Computed values

## stepped (000-1) surface of 4H-SiC (bilayer step height), all other surface sites capped by H, reaction N2(g) → N2* (addition to dangling bonds; one N atom bonds to each site) at an atom of a step's edge and a top atom bonded to it (bare Si and bare C), surface supercell of 2.62 nm²
r²SCAN+rVV10 results
length of the newly formed N-Si bond in the product: 1.90 angstrom
length of the newly formed N-C bond in the product: 1.53 angstrom

## β-trisilicon tetranitride (P6_3/m, no. 176), complex of a Si-on-N antisite defect and O on the N site, charge 0, on the N site with 3 Si at 1.73 to 1.74 Å, atom: O with 3 Si at 1.70 to 1.92 Å, part of the defect
r²SCAN ΔSCF results
remark: such values missed their lab check
O 1s core-level binding energy shift relative to substitutional O on the N site in charge state +1: -1.10 eV
initial-state term of ΔEB(O 1s) (reference: O on the N site, defect charge +1): -0.90 eV
final-state relaxation contribution to the O 1s BE shift (reference: O on the N sublattice at charge +1): -0.20 eV

## Ta6Zn7 (R-3m), r2SCAN structure
HSE06 + Boltzmann transport with a constant relaxation time results
remark: the same calculation in r2SCAN missed its lab check on Hall coefficients for a constant mean free path
weak-field ordinary Hall coefficient at 295 K with the magnetic field along the a axis: 8.48 ×10⁻¹⁰ m³/C
weak-field ordinary Hall constant at 295 K for a c-axis field (positive if hole-like): -16.1 ×10⁻¹⁰ m³/C
orientationally averaged weak-field ordinary Hall coefficient at 295 K: 0.274 ×10⁻¹⁰ m³/C

## adsorbate-free Cu(111), band of the rock of CH2 bonded to C and S (mixed with the rock of CH3 bonded to C; one mode per cell) at the reacting site after the step EtSH → SEt* + H* (EtSH dissociates at a bond to H), simulation cell of 0.9 nm²
r²SCAN+rVV10 results
remark: such values missed their lab check in r2SCAN+rVV10; the product may have lower forms
band position (harmonic approximation): 753 cm⁻¹
harmonic wavenumber with deuterium substituted for hydrogen: 557 cm⁻¹

## InGaZnO4 quenched into the amorphous state at 270 K ps⁻¹, In atom (bonded to 5 O; 3.99 Å from the defect) at interstitial H (charge -1; as H on metal; nearest metals Ga at 1.6 Å, Zn at 2.3 Å, Zn at 2.5 Å, In at 3.1 Å and Ga at 3.1 Å)
HSE06 on r²SCAN geometries results
remark: such values missed their lab check, which had only other elements; a learned potential made the glass; usually not the lowest form at this charge
C_Q (e²qQ/h) of ¹¹⁵In: 330 MHz

## a free-standing (001) film of 8 cation layers cut from polar orthorhombic (Pca21) HfO2, polar axis c, with 1 × (F⁻ added on the positive face and O replaced by F on the negative face) per 26 Å² cell
r²SCAN on r²SCAN+rVV10 geometries results
remark: not checked against measurements; rough, as the bare film leaves this phase
total-energy change from the pristine slab per charge pair introduced at the surfaces, with HF as reactant and H2O as product (negative = exothermic): -1.147 eV

## gaseous RhI2, name: rhodium diiodide
ωB97M-V//ωB97X-D3(BJ) results
remark: not checked against measurements; a ground state's spin is unsure; probably a little low, as the bonds to iodine come out too short
E(neutral) − E(anion) with both at the neutral equilibrium geometry: 3.60 eV

## an adatom of S on the S face on free-standing monolayer MoSSe (Janus 2H)
HSE06 results
remark: not checked against measurements
binding energy of the free neutral atom to the sheet (positive if bound): 1.68 eV

## otherwise clean Si(001)-2×1, band of the Si-H stretch of SiH bonded to three Si (one mode per cell) at the reacting site before the step H* + Cl* → HCl(g) (at neighbouring atoms of two dimers in one row (Si-H and Ge-Cl)), 2.4 nm² cell
PBEsol results
remark: not checked against measurements
infrared intensity per cell for polarization perpendicular to the surface: 6.0 km/mol

## alpha-aluminium oxide, complex of a H interstitial defect and Ge on the Al site, minimum-energy configuration at every charge state
r2SCAN results
remark: the supercell may bias an open shell's anisotropy; not checked against measurements
strain derivative of the defect formation energy, dE_f/dε, for biaxial tension in the (001) plane, q = -1, EF at the VBM: -468 meV/%
rate of change of formation energy with axial tensile strain, stress applied along [100] only, charge -1, electron chemical potential at the valence band maximum: -165 meV/%

## monolayer H-MoTe2 on a polar monolayer of CuInP2S6, √3×√3 on 1×1 cells, rotated by 30°, the polar layer strained to fit, the polar layer's dipole away from H-MoTe2, which lies on its side without the Cu
optB86b-vdW results
remark: not checked against measurements
valence-band maximum (VBM) vs. vacuum above the slab: -5.047 eV
E_CBM − E_vac (top side): -4.622 eV

## clean tungsten (110) surface, reaction [C2H5O]* + Mo(CO)6 → [C2H5O]Mo(CO)5* + CO at a full inhibitor layer of ethanol (bound by EtOH → C2H5O* + ½ H2; 6.7 per nm²), less one molecule per cell,, 1.48 nm² periodic slab, gas held at 10 Pa
transition-state theory on rev-vdW-DF2//r²SCAN+rVV10 results
remark: not checked against measurements; from a constrained structure, not a true saddle; the final products' energy is unknown; the reference layer relaxed to a lower form; with estimated vibrations
log10 of the net rate per site in s⁻¹ at 150 °C, ignoring competing reactions: -47.9
log10 of the net rate per site in s⁻¹ at 250 °C, ignoring competing reactions: -39.3
log10 of the net rate per site in s⁻¹ at 350 °C, ignoring competing reactions: -33.4

## HF2⁻ attack on the germanium model cluster GeH2(GeH3)-H in water with cleavage of the Ge–H bond, microsolvated by 3 additional H2O, c(etchant) = 1 mol/L, direct path without an adduct
PBE0-D3(BJ)/SMD//B3LYP-D4 results
remark: this method missed its lab check
complexation free energy at 25 °C (reactant complex minus separated reactants): 29.6 kJ/mol
free energy change at 25 °C from the separate reactants to the transition state for Ge-F bond making, Ge-H bond breaking and H transfer: 130.9 kJ/mol
ΔG(separated reactants → product complex) at 25 °C: 36.8 kJ/mol

## gadolinium-doped ZrO2 in the polar Pca2_1 phase, Gd on 6.25% of cation sites with compensating V_O on 1.56% of O sites, (001)-oriented film at +1% biaxial strain, single Zr30Gd2O63 special quasirandom structure, lowest unconstrained polarization-switching path found for 32 formula units
r²SCAN+rVV10 results
remark: not checked against measurements
energy barrier for polarization reversal: 17.8 meV per formula unit

## bare Ru(0001), reaction Ru(tmm)(CO)3 → C7H5O3Ru* + H* (by C-H scission; Ru(tmm)(CO)3 = tricarbonyl(trimethylenemethane)ruthenium), 1.01 nm² cell, gas at 10 Pa
transition-state theory on rev-vdW-DF2//r²SCAN+rVV10 results
remark: this method missed its lab check on sticking probabilities; assumes that the H is carried off; the adsorbed molecule has a nearly broken bond; with estimated vibrations
log10 of the net rate per site in s⁻¹ at 150 °C, ignoring competing reactions: 4.2
log10 of the net rate per site in s⁻¹ at 250 °C, ignoring competing reactions: 4.2
log10 of the net rate per site in s⁻¹ at 350 °C, ignoring competing reactions: 4.1
log10 of the net rate per site in s⁻¹ at 450 °C, ignoring competing reactions: 4.1

## amorphous In-Zn mixed oxide with a molar In-to-Zn ratio of 5:1, In atom (neighbours O at 2.02, 2.08, 2.13, 2.14 and 2.28 Å; nearest metal Zn at 3.03 Å; 2.6 Å from the defect) at an O vacancy (charge +2; the missing O was bonded to 4 In; nearest metals In at 2.3 Å, In at 2.5 Å, In at 2.6 Å, In at 2.7 Å and Zn at 3.2 Å)
HSE06 ΔSCF on r²SCAN geometries results
remark: not checked against measurements; a learned potential made the glass; without the cell's charged background, about 0.2 eV higher per unit of positive charge
In 3d binding energy relative to the average for indium in the defect-free film: -0.06 eV

## In-Ga-Zn oxide (amorphous, 1:1:2 metal atomic ratio), 11 O atoms (those within 4 Å of the defect) at an O vacancy (charge +2; the missing O was bonded to 3 In and 1 Zn; nearest metals In at 2.1 Å, In at 2.2 Å, Zn at 2.4 Å, In at 2.8 Å and Zn at 3.5 Å)
r2SCAN results
remark: not checked against measurements; a learned potential made the glass; includes a lasting rearrangement of the glass; without the cell's charged background, about 0.2 eV higher per unit of positive charge
average defect-induced change in the initial-state O 1s binding energy of the same atoms: -0.07 eV

## gas-phase reaction Pt(CO)2 → Pt(CO) + CO
PBE0-D3(BJ) results
remark: not checked against measurements
BDE_298: 213.6 kJ/mol
entropy of reaction, ΔS_rxn (T = 298 K, P = 1 bar): 137 J/(mol K)

## gold (Fm-3m, no. 225), Sb substitutional
PBEsol results
remark: this method missed its lab check
ΔE^f (hydrostatic, ΔV/V0 = -1.5%): 118 meV
ΔE^f (hydrostatic, ΔV/V0 = +1.5%): -115 meV
formation energy shift under -2% in-plane biaxial strain on (111): 56 meV
formation energy shift under +2% in-plane biaxial strain on (111): -129 meV
change in defect formation energy at -1% strain under uniaxial stress along [100]: 3 meV
change in defect formation energy at +1% strain under uniaxial stress along [100]: -9 meV

## iridium (Fm-3m, no. 225), Ir-site V at the (111) ISF
RPBE on r²SCAN geometries results
remark: not checked against measurements
ΔE_seg (site adjacent to the fault plane, nearest position, negative = segregation favored): -0.254 eV

## L12 TaIr3 (Pm-3m, no. 221)
r²SCAN + SOC results
remark: not checked against measurements
SF, summed over both spins: 21.2 Å⁻²
vF (Fermi-surface average): 7.51 ×10⁵ m/s
density of states at the Fermi level: 0.279 states/(eV atom)

## Ga/Ta-substituted SrTiO3 in the perovskite structure (1 Ti-site Ga and 1 Ti-site Ta per 8 f.u.), lowest arrangement found, stress-free, space group R3, pseudocubic axes a ≤ b ≤ c, single domain at 0 K and fixed strain
r²SCAN+rVV10 with PBEsol's Born charges and ε∞ results
remark: this method missed its lab check; functionals disagree on whether it's polar; seems to include a switch that may be irreversible; the cell is polar, so this may be a frozen ferroelectric's response; omits the quantum motion that keeps real SrTiO3 non-polar
c-axis relative permittivity between −1 and +1 MV/cm: 166
field-induced polarization at 1 MV/cm along c (stiffer field polarity): 9.20 μC/cm2
energy storage density at 1 MV/cm in the stiffer direction along the c axis: 3.77 J/cm³
P(1 MV/cm) − P(0) along c in the softer sense: 19.98 μC/cm2
energy stored per unit volume at 1 MV/cm with the field along c in the more easily polarised sense: 3.71 J/cm³

## magnesium aluminum oxide spinel (Fd-3m, no. 227), Na on the Mg site
r²SCAN with HSE06 band edges + a polaron self-interaction correction results
remark: such peaks were too low in GaN; this method missed its lab check on levels
PL peak position for radiative electron capture by the 0 charge state: 3.88 eV

## Si–N bond cleavage by F⁻ in the silicon nitride cluster model Si(OH)3-NH2 in aqueous solution, 1 further explicit water, etchant at 1 mol/L, associative path
B3LYP-D4/C-PCM results
remark: this method missed its lab check; with so few waters the separated reactants lie too high, so the etchant seems too reactive; ωB97M-V's Si-N barriers are far below those from measured etch rates
free energy difference at 25 °C between the two points that fix the ωB97M-V barrier (upper minus lower): 45.5 kJ/mol

## a-SiO2 (4.1 OH/nm²), H2O adsorbed on a full inhibitor layer of pivalic acid (bound by tBuCOOH + OH* → C5H9O2* + H2O; 2.8 per nm²), 1.45 nm² periodic slab, gas held at 10 Pa
transition-state theory on r²SCAN+rVV10 results
remark: this method missed its lab check on layers' densities and losses; one patch of a glass that a learned potential made; the slab has a lower form
log10 θ_mol,eq (fractional, non-reactive) at 250 °C: -6.0

## gaseous MnOCl, name: chlorooxomanganese
CCSD(T)//ωB97X-D3(BJ) results
remark: not checked against measurements; a ground state's spin is unsure
adiabatic IP (cation undergoes rearrangement): 9.97 eV

## the gas-phase dissociative electron attachment e⁻ + SiBr2I2 → SiBrI2 + Br⁻
PBE0-D3(BJ)//ωB97X-D3(BJ) results
remark: not checked against measurements
reaction threshold energy from thermochemistry at 0 K: 0.30 eV

## Re single atom on freestanding graphene with a V6 hole (one C6 ring removed) edged by 6 substitutional O atoms
rev-vdW-DF2 on r²SCAN+rVV10 geometries results
remark: the same calculation in r2SCAN+rVV10 missed its lab check; a lower state that displaces an atom of the sheet isn't counted
energy of the lowest-energy site referenced to the adatom on the pristine sheet: -2.12 eV

## ZrNbP (Pnma), r2SCAN structure, axes b < a < c
r²SCAN + Boltzmann transport with a constant mean free path results
remark: this method missed its lab check; the bands' parts of the mean Hall coefficient nearly cancel, so unequal scattering could change even its sign
apparent charge-carrier density from the modulus of the mean Hall constant at 295 K: 1.51 ×10²² cm⁻³
Hall mobility per nm of mean free path at 295 K: 2.12 cm² V⁻¹ s⁻¹

## free pair of neutral silver and iridium atoms, energies in the center-of-mass system, classical scattering by the repulsive branch of the lowest state identified
scalar-relativistic Hartree-Fock results
remark: not checked against measurements
momentum-transfer cross section at 100 eV: 5.40 Å²
momentum-transfer cross section at 300 eV: 3.49 Å²
momentum-transfer cross section at 1000 eV: 2.05 Å²
momentum-transfer cross section at 3000 eV: 1.17 Å²

## CH2CHCC(ads) → CHCHCC(ads) + H(ads) on Si-terminated PtSi(011) (axes b < a < c)
optB88-vdW//rev-vdW-DF2 results
remark: not checked against measurements; the surface itself rearranges
reaction energy with each species adsorbed separately: -0.32 eV

## the gas-phase dissociative electron attachment e⁻ + SbMe2(NHMe) → SbMe2⁻ + NHMe
r²SCAN-D4//ωB97X-D3(BJ) results
remark: not checked against measurements
reaction threshold energy from thermochemistry at 0 K: 1.50 eV